{"formula": "Ti5CrN6", "sg": "C2/m", "xc": "r2SCAN", "ΔHf [eV per atom]": -1.74}